Calculated properties

r2SCAN+U gives MnFe2O6 [P312] a total magnetic moment per atom of 0.11 μ_B/atom.
r2SCAN+U+rVV10 gives Tl3V2Br9 [P63/mmc, No. 194] a mass density of 5.76 g/cm³ and an E_compound − E_competing phases of -10 meV per atom.
r²SCAN predicts that NaMnN2 [I-42d, No. 122] has a spin polarisation of the current along its most favourable direction of 0.0 %, a maximum altermagnetic spin splitting of 0.00 eV, an average altermagnetic spin splitting of 0.000 eV and an energy by which the lowest altermagnetic ordering is favored over its best non-AM competitor of -113.3 meV per magnetic atom.
r2SCAN+rVV10 predicts that Zn2Fe(CN)6 [P-31m] has a mean atomic volume of 12.5 Å³/atom.
PBEsol+DMFT at 600 K with a fixed double counting, paramagnetic gives ferroferric oxide (Fe3O4) [I41/amd, No. 141] (double counting: fixed, kelvin: 600) a PM-state E_gap (DMFT) of 0.0 eV, a maximum persistent local moment μ_loc (one Cartesian component, paramagnetic DMFT) of 4.0 Bohr magnetons and a maximum DMFT instantaneous local moment √⟨m_z²⟩ of 4.03 Bohr magnetons.
r2SCAN+U predicts that Ni7O8 [C2/m, No. 12] has a mean atomic volume of 9.4 Å³/atom.
r2SCAN+D4 gives TiGeTeSe2 [Pnma, No. 62] a heat of formation of -0.76 eV per atom.
r²SCAN gives Co2Be2Si [I4/mmm] a heat of formation of -0.35 eV per atom.